Simulation summary

Task: estimate the r2SCAN with spin–orbit coupling result for p-type transport in beta-MoGe2 [I4/mmm] (remark: The undoped crystal's own electrons and holes change the coefficient by 10 μV/K or more up to 10²⁰ per cm³ at 300 K, up to 10²¹ at 600 K and up to 10²¹ at 900 K, and the second set's often at heavier doping and lower temperature too. Those values, of which some even have their sign reversed, hang on the overlap, and on giving electrons and holes the same relaxation time. HSE06 gives these bands no gap).
Answer: max. power factor/τ (T = 300 K) 1.6 ×10¹⁰ W/(m K² s), max. power factor/τ (T = 600 K) 2.9 ×10¹⁰ W/(m K² s) and max. power factor/τ (T = 900 K) 1.4 ×10¹⁰ W/(m K² s)

Q: What does r2SCAN with spin–orbit coupling give for electrons in LuBi2O4I [P4/mmm]?
A: The max. power factor/τ (T = 300 K) is 2.2 ×10¹⁰ W/(m K² s), the max. power factor/τ (T = 600 K) is 5.7 ×10¹⁰ W/(m K² s) and the max. power factor/τ (T = 900 K) is 9.1 ×10¹⁰ W/(m K² s).

Q: What does r2SCAN with spin–orbit coupling give for electrons in Ag2HgI4 [I-4]?
A: The max. power factor/τ (T = 300 K) is 3.5 ×10¹⁰ W/(m K² s), the max. power factor/τ (T = 600 K) is 9.3 ×10¹⁰ W/(m K² s) and the max. power factor/τ (T = 900 K) is 14 ×10¹⁰ W/(m K² s).

Q: What does r2SCAN with spin–orbit coupling give for electrons in Zr2Pt2AlSb [I-42d] (remark: The undoped crystal's own electrons and holes change the coefficient by 10 μV/K or more up to 10¹⁸ per cm³ at 900 K, and the second set's often at heavier doping and lower temperature too. Those values hang on the gap, and on giving electrons and holes the same relaxation time. HSE06 gives these bands a gap of 1.33 eV)?
A: The max. power factor/τ (T = 300 K) is 13 ×10¹⁰ W/(m K² s), the max. power factor/τ (T = 600 K) is 31 ×10¹⁰ W/(m K² s) and the max. power factor/τ (T = 900 K) is 53 ×10¹⁰ W/(m K² s).